DFT results

Formula, Case, Functional, Remark, Result
Ga-Zn-O in the amorphous phase (Ga:Zn at. ratio 1:2), "Zn atom (neighbours O at 1.90, 1.95 and 1.99 Å; nearest metal Zn at 2.67 Å; 1.75 Å from the defect) with the most spin in its sphere at an O vacancy (charge +1; the missing O was bonded to 4 Zn; nearest metals Zn at 1.7 Å, Zn at 1.7 Å, Zn at 2.2 Å, Zn at 3.2 Å and Zn at 3.3 Å)", HSE06 on r²SCAN geometries, a learned potential made the glass; the structure isn't a minimum in HSE06; this form is never the stable one in HSE06, net s spin on the atom (in its PAW sphere) 0.070 electrons; net p spin on the atom (in its PAW sphere) 0.073 electrons; net d spin on the atom (in its PAW sphere) 0.005 electrons
amorphous InGaZnO₄ generated with a cooling rate of 270 K/ps, "O atom (neighbours Ga at 1.83 Å (which has 3 O), In at 2.17 Å (6 O), In at 2.21 Å (5 O), In at 2.21 Å (6 O); 2.88 Å from the defect) at an O vacancy (charge +1; the missing O was bonded to 1 In, 1 Ga and 1 Zn; nearest metals Zn at 1.7 Å, Ga at 2.1 Å, In at 2.5 Å, Ga at 3.2 Å and Ga at 3.5 Å)", r²SCAN, a learned potential made the glass; this form is never the stable one in HSE06, net s spin on the atom (in its PAW sphere) 0.006 electrons; net p spin on the atom (in its PAW sphere) 0.060 electrons
Ga-Zn-O in the amorphous phase (Ga:Zn at. ratio 1:1), "Zn atom (neighbours O at 1.90, 1.93 and 1.94 Å; nearest metal Ga at 2.82 Å; 2.62 Å from the defect) at an O vacancy (charge +1; the missing O was bonded to 2 Ga and 1 Zn; nearest metals Ga at 1.8 Å, Ga at 1.9 Å, Zn at 2.6 Å, Ga at 3.5 Å and Ga at 3.8 Å)", LAK on r²SCAN geometries, a learned potential made the glass; this form is never the stable one in HSE06, net s spin on the atom (in its PAW sphere) -0.001 electrons; net p spin on the atom (in its PAW sphere) 0.000 electrons; net d spin on the atom (in its PAW sphere) 0.003 electrons
amorphous In-Ga-Zn-O (In:Ga:Zn = 1:4:1), "In atom (neighbours O at 2.05, 2.05, 2.16, 2.19, 2.20 and 2.56 Å; nearest metal Ga at 3.02 Å; 4.53 Å from the defect) at an O vacancy (charge +1; the missing O was bonded to 2 Ga; nearest metals Ga at 1.9 Å, Ga at 2.4 Å, Zn at 2.7 Å, Ga at 2.9 Å and Zn at 3.0 Å)", HSE06 on r²SCAN geometries, a learned potential made the glass; this form is never the stable one in HSE06, net s spin on the atom (in its PAW sphere) 0.004 electrons; net p spin on the atom (in its PAW sphere) 0.000 electrons; net d spin on the atom (in its PAW sphere) 0.001 electrons
amorphous In-Ga-Zn-O (In:Ga:Zn = 1:1:4), "Zn atom (neighbours O at 1.94, 1.98 and 2.00 Å; nearest metal Ga at 2.80 Å; 1.84 Å from the defect) at an O vacancy (charge +1; the missing O was bonded to 1 Ga and 2 Zn; nearest metals Zn at 1.8 Å, Ga at 1.9 Å, Zn at 2.3 Å, Zn at 3.5 Å and Zn at 3.6 Å)", LAK on r²SCAN geometries, a learned potential made the glass; this form is never the stable one in HSE06, net s spin on the atom (in its PAW sphere) 0.039 electrons; net p spin on the atom (in its PAW sphere) 0.045 electrons; net d spin on the atom (in its PAW sphere) 0.006 electrons
amorphous In-Ga-Zn-O (In:Ga:Zn = 5:1:6), "Zn atom (neighbours O at 1.88, 1.93, 1.98 and 2.07 Å; nearest metal Zn at 2.74 Å; 4.34 Å from the defect) at interstitial H (charge 0; as H on metal; nearest metals Zn at 1.7 Å, Zn at 2.0 Å, Zn at 2.5 Å, In at 2.6 Å and Zn at 3.0 Å)", LAK on r²SCAN geometries, a learned potential made the glass; the structure isn't a minimum in HSE06; this form is never the stable one in HSE06, net s spin on the atom (in its PAW sphere) -0.002 electrons; net p spin on the atom (in its PAW sphere) 0.004 electrons; net d spin on the atom (in its PAW sphere) 0.018 electrons
amorphous In-Zn oxide (In:Zn = 1:3), "O atom (neighbours Zn at 1.90 Å (which has 3 O), Zn at 1.96 Å (4 O), Zn at 1.97 Å (4 O), Zn at 2.19 Å (5 O); 3.84 Å from the defect) at an O vacancy holding one H (charge 0; as H on metal; the missing O was bonded to 2 In and 2 Zn; nearest metals Zn at 2.0 Å, In at 2.1 Å, In at 2.4 Å, Zn at 3.0 Å and Zn at 3.1 Å)", r²SCAN, a learned potential made the glass; this form is never the stable one in HSE06, net s spin on the atom (in its PAW sphere) 0.004 electrons; net p spin on the atom (in its PAW sphere) 0.063 electrons
amorphous In-Ga-Zn oxide (In:Ga:Zn = 1:2:1), "Ga atom (neighbours O at 1.85, 1.86 and 1.92 Å; nearest metal Zn at 2.85 Å; 1.82 Å from the defect) with the most spin in its sphere at an O vacancy (charge +1; the missing O was bonded to 2 Ga and 1 Zn; nearest metals Zn at 1.8 Å, Ga at 1.8 Å, Ga at 2.9 Å, Ga at 3.2 Å and Ga at 3.2 Å)", LAK on r²SCAN geometries, a learned potential made the glass; this form is never the stable one in HSE06, net s spin on the atom (in its PAW sphere) 0.116 electrons; net p spin on the atom (in its PAW sphere) 0.118 electrons; net d spin on the atom (in its PAW sphere) 0.004 electrons
Ga-Zn-O in the amorphous phase (Ga:Zn at. ratio 1:5), "Zn atom (neighbours O at 1.94, 1.95 and 2.01 Å; nearest metal Zn at 2.97 Å; 1.95 Å from the defect) at an O vacancy (charge +1; the missing O was bonded to 1 Ga and 2 Zn; nearest metals Ga at 1.8 Å, Zn at 2.0 Å, Zn at 2.7 Å, Zn at 2.8 Å and Zn at 2.8 Å)", LAK on r²SCAN geometries, a learned potential made the glass; this form is never the stable one in HSE06, net s spin on the atom (in its PAW sphere) 0.012 electrons; net p spin on the atom (in its PAW sphere) 0.024 electrons; net d spin on the atom (in its PAW sphere) 0.015 electrons
amorphous In-Ga-Zn-O (In:Ga:Zn = 4:2:3), "O atom (neighbours Ga at 1.82 Å (which has 3 O), Zn at 1.93 Å (4 O), Zn at 1.93 Å (4 O); 2.76 Å from the defect) at an O vacancy (charge +1; the missing O was bonded to 1 In, 1 Ga and 1 Zn; nearest metals Ga at 1.7 Å, In at 2.3 Å, Zn at 2.4 Å, In at 2.9 Å and Zn at 3.2 Å)", r²SCAN, a learned potential made the glass; it may ionize in a larger cell; this form is never the stable one in HSE06, net s spin on the atom (in its PAW sphere) 0.007 electrons; net p spin on the atom (in its PAW sphere) 0.044 electrons
In-Zn-O in the amorphous phase (In:Zn at. ratio 1:5), "In atom (neighbours O at 2.09, 2.13, 2.16, 2.19 and 2.24 Å; nearest metal Zn at 2.97 Å; 3.26 Å from the defect) at interstitial H (charge 0; as H on metal; nearest metals Zn at 1.6 Å, Zn at 1.8 Å, In at 2.7 Å, Zn at 2.9 Å and Zn at 2.9 Å)", r²SCAN, a learned potential made the glass; the structure isn't a minimum in HSE06; this form is never the stable one in HSE06, net s spin on the atom (in its PAW sphere) -0.002 electrons; net p spin on the atom (in its PAW sphere) -0.002 electrons; net d spin on the atom (in its PAW sphere) 0.000 electrons
amorphous In-Ga-Zn oxide (In:Ga:Zn = 1:3:6), "In atom (neighbours O at 2.03, 2.11, 2.14, 2.19 and 2.41 Å; nearest metal Ga at 3.18 Å; 4.86 Å from the defect) at an O vacancy (charge +1; the missing O was bonded to 2 Ga and 2 Zn; nearest metals Ga at 1.8 Å, Zn at 2.2 Å, Zn at 2.4 Å, Ga at 3.0 Å and Zn at 3.1 Å)", HSE06 on r²SCAN geometries, a learned potential made the glass; it may ionize in a larger cell; this form is never the stable one in HSE06, net s spin on the atom (in its PAW sphere) 0.006 electrons; net p spin on the atom (in its PAW sphere) 0.002 electrons; net d spin on the atom (in its PAW sphere) 0.000 electrons
In-Ga-O in the amorphous phase (In:Ga at. ratio 1:2), "O atom (neighbours Ga at 1.83 Å (which has 5 O), Ga at 1.90 Å (5 O), In at 2.11 Å (4 O); 3.2 Å from the defect) at an O vacancy (charge +1; the missing O was bonded to 1 In and 3 Ga; nearest metals Ga at 2.1 Å, In at 2.1 Å, Ga at 2.2 Å, Ga at 2.4 Å and Ga at 3.2 Å)", LAK on r²SCAN geometries, a learned potential made the glass; it may ionize in a larger cell; this form is never the stable one in HSE06, net s spin on the atom (in its PAW sphere) 0.009 electrons; net p spin on the atom (in its PAW sphere) 0.061 electrons
amorphous Ga2O3, "O atom (neighbours Ga at 1.88 Å (which has 5 O), Ga at 1.90 Å (5 O), Ga at 1.95 Å (5 O); H at 2.21 Å; 2.21 Å from the defect) at interstitial H (charge 0; as H on metal; nearest metals Ga at 1.8 Å, Ga at 2.5 Å, Ga at 2.5 Å, Ga at 2.8 Å and Ga at 3.0 Å)", r²SCAN, a learned potential made the glass; this form is never the stable one in HSE06, net s spin on the atom (in its PAW sphere) 0.005 electrons; net p spin on the atom (in its PAW sphere) 0.058 electrons
Ga-Zn-O in the amorphous phase (Ga:Zn at. ratio 2:1), "O atom (neighbours Ga at 1.84 Å (which has 5 O), Ga at 1.84 Å (3 O), Zn at 2.00 Å (4 O); 2.93 Å from the defect) at an O vacancy (charge +1; the missing O was bonded to 2 Ga and 1 Zn; nearest metals Ga at 1.4 Å, Ga at 1.8 Å, Zn at 2.6 Å, Ga at 3.5 Å and Zn at 3.6 Å)", HSE06 on r²SCAN geometries, a learned potential made the glass; this form is never the stable one in HSE06, net s spin on the atom (in its PAW sphere) 0.007 electrons; net p spin on the atom (in its PAW sphere) 0.047 electrons
In-Zn-O in the amorphous phase (In:Zn at. ratio 1:1), "H atom (neighbours Zn at 1.74 Å (which has 4 O), Zn at 1.76 Å (4 O); nearest O at 2.30 and 2.36 Å) with the most spin in its sphere at interstitial H (charge 0; as H on metal; nearest metals Zn at 1.7 Å, Zn at 1.8 Å, In at 3.0 Å, In at 3.1 Å and Zn at 3.2 Å)", r²SCAN, a learned potential made the glass; the structure isn't a minimum in HSE06; this form is never the stable one in HSE06, net s spin on the atom (in its PAW sphere) 0.177 electrons
amorphous In-Ga-Zn-O (In:Ga:Zn = 2:1:1), "Ga atom (neighbours O at 1.84, 1.86, 1.87 and 1.89 Å; nearest metal In at 3.06 Å; 2.47 Å from the defect) at interstitial H (charge 0; as H on metal; nearest metals In at 1.9 Å, Ga at 2.5 Å, In at 3.0 Å, Zn at 3.2 Å and In at 3.3 Å)", HSE06 on r²SCAN geometries, a learned potential made the glass; the structure isn't a minimum in HSE06; this form is never the stable one in HSE06, net s spin on the atom (in its PAW sphere) -0.002 electrons; net p spin on the atom (in its PAW sphere) -0.004 electrons; net d spin on the atom (in its PAW sphere) 0.001 electrons
amorphous In-Ga-Zn-O (In:Ga:Zn = 3:1:1), "In atom (neighbours O at 2.14, 2.14, 2.15, 2.18 and 2.22 Å; nearest metal Zn at 3.02 Å; 4.5 Å from the defect) at an O vacancy (charge +1; the missing O was bonded to 3 In and 1 Zn; nearest metals In at 2.1 Å, In at 2.3 Å, Zn at 2.6 Å, In at 2.7 Å and Zn at 2.9 Å)", HSE06 on r²SCAN geometries, a learned potential made the glass; it may ionize in a larger cell; this form is never the stable one in HSE06, net s spin on the atom (in its PAW sphere) 0.006 electrons; net p spin on the atom (in its PAW sphere) 0.000 electrons; net d spin on the atom (in its PAW sphere) 0.000 electrons
Ga-Zn-O in the amorphous phase (Ga:Zn at. ratio 5:1), "O atom (neighbours Ga at 1.84 Å (which has 4 O), Ga at 1.87 Å (5 O), Ga at 1.96 Å (3 O); 2.93 Å from the defect) at an O vacancy holding one H (charge 0; as H on metal; the missing O was bonded to 3 Ga; nearest metals Ga at 1.8 Å, Ga at 2.0 Å, Ga at 2.1 Å, Ga at 3.2 Å and Ga at 3.4 Å)", r²SCAN, a learned potential made the glass; it may ionize in a larger cell; this form is never the stable one in HSE06, net s spin on the atom (in its PAW sphere) 0.014 electrons; net p spin on the atom (in its PAW sphere) 0.032 electrons